DFT results

According to r2SCAN meta-GGA, ZnInPS in R3m has a calculated energy band gap of 1.24 eV.